## weberite-type Na2NiCrF7, Ni_Cr⁰ defect, 44-atom cell
DD-RSH-CAM results
remark: not the ground state
theoretical widest gap near the Fermi level: 8.826 eV
theoretical gap between filled and empty levels: 0.646 eV
net spin moment of the cell: 18 μB
largest spin moment on one atom: 2.654 μB